compound & space group & case & method & remark & result \\
\hline
an O vacancy with added NH near the interface of Al2O3 on Al0.25Ga0.75N(0001) & - & 0.8 Å into the amorphous Al2O3 from interface 1, the Ga face, (0001), of Al0.25Ga0.75N against Al2O3 & HSE & one site in one model; this method missed its lab check & isotropic N-14 hyperfine coupling of the atom with the most spin (charge state +1) 22.7 MHz \\
Au at a Σ = 5 (001) twist boundary in bcc Mo & - & one impurity atom per 0.99 nm² & RPBE & only its sign in r2SCAN was checked against measurements & Rice-Wang change in the work of separation per solute atom (negative if embrittling) (solute left where the cleavage finds it) -1.41 eV \\
Ga dangling bond with three N back-bonds plus an added H atom near the interface between Si3N4 and the polar faces of GaN & - & d = 0.6 Å into GaN, interface 1: Ga-polar GaN(0001)/Si3N4 & HSE & one site in one model; a lower structure may be missing; not checked against measurements & binding energy (positive if bound) relative to interstitial H 4.9 Å into the GaN (Fermi level at mid-gap of GaN) 0.33 eV \\
zinc-blende GaP & F-43m & N on P's site next to a vacancy of Ga, charge -2, spin 1/2, about C1 symmetry, nucleus: P with 3 Ga at 2.34 to 2.37 Å, with the most spin & r2SCAN on HSE06 geometries & - & net spin on the atom (in its Voronoi cell) 0.373 electrons \\
α-cristobalite SiO2(101) with 4.9 single silanols per nm² & - & etch step (*O)3Si(NH2) + HF(g) + H2O(g) → (*O)2SiF(NH2) + *OH + H2O(g) (HF breaking the Si-O back bond, with H2O as the proton's relay), 1.63 nm² cell & r2SCAN+rVV10 & not checked against measurements; a proton is already shared or passed in the adsorbed state; other bonds change too & co-adsorption energy of both molecules before reaction (negative if bound) -1.65 eV \\
structural model 3 of the Si(001)/SiO2 interface & - & Si dangling bond (backed by three Si, a centre of the Pb family) near the interface, 0.9 Å into the Si from interface 1, total charge 0, reaction: Si-H + HF → Si-F + H2 & r²SCAN & one path at one site in one model; the products have a lower arrangement; only H's modes are counted; not checked against measurements & zero-point correction to the forward barrier (with hydrogen) -0.128 eV; zero-point correction to the forward barrier (with deuterium) -0.091 eV; zero-point correction to the reverse barrier (with hydrogen) -0.016 eV; zero-point correction to the reverse barrier (with deuterium) -0.011 eV; zero-point correction to the reaction energy (with hydrogen) -0.113 eV; zero-point correction to the reaction energy (with deuterium) -0.080 eV \\
GaAlAs2 (P-4m2) doped with silicon to 3.4×10²⁰ cm⁻³ (1.56% of the arsenic sites) & - & neutral dopants arranged periodically in an ordered alloy, fixed undoped r2SCAN cell, without spin-orbit interaction & r²SCAN & the same calculation in HSE06 missed its lab check & rise of the absorption edge (undoped host with as many holes in rigid bands) 0.169 eV; optical effective mass (undoped host with as many holes in rigid bands) 0.467 m_e; unscreened plasma energy (undoped host with as many holes in rigid bands) 1.00 eV \\
anatase TiO2(001) fluorinated with 4.7 terminal F nm⁻², plus 3.1 HF nm⁻² adsorbed & - & 1.28 nm² supercell & r2SCAN+rVV10 & a rebuilt layer, which a real surface needn't reach & shift of the vacuum level from the unmodified surface (against the potential deep in the slab) -0.62 eV \\
clean (111) surface of iridium & - & Cl atom (in Cl2MoO; bonded to Mo) of the adsorbed product of the step MoO2Cl2 → MoOCl2* + O*, adsorption density 0.98 nm⁻² & r2SCAN+rVV10 & the product may have lower forms & bond length Cl-Mo 2.26 Å; height above the adsorbate-free surface's top heavy atom 3.8 Å \\
2H-MoSe2 (P63/mmc) with P on 1% of the Se sites (3.2×10²⁰ cm⁻³) & - & bulk layered crystal, periodic array of neutral dopants, at the undoped r2SCAN+rVV10 lattice & r2SCAN+rVV10 & not checked against measurements & mean linear lattice strain if the cell were freed -0.100 %; lattice strain along c if the cell were freed -0.407 %; lattice strain perpendicular to c if the cell were freed 0.053 %; linear lattice strain per dopant density -3.10 Å³; calculated change in the band gap from the dopants' lattice strain alone -0.021 eV \\
B-niobium(V) oxide & - & Pt_Nb center & DD-RSH-CAM & - & emission width at 300 K (electron capture at charge 0) 0.74 eV \\
OH/H-terminated Si0.5Ge0.5(100) (OH on Si and H on Ge in each dimer, alternating sides of the row) & - & etch step (*Ge)2(*GeH)Si(OH) + HF(g) + HF(g) → (*Ge)(*GeH)SiF(OH) + *GeH + HF(g) (HF breaking the Si-Ge back bond, with a second HF as the proton's relay), at the Si atom initially bonded to one O (1.66 Å) and three Ge (2.39, 2.39, 2.46 Å), 2.39 Å bond cleaved, 1.22 nm² surface cell & r2SCAN+rVV10 & this method missed its lab check on barriers; one random arrangement of the alloy & activation barrier (from the adsorbed state) 1.43 eV; transition-state energy (relative to the separated reactants) 0.00 eV; reverse barrier (from the adsorbed products) 1.11 eV \\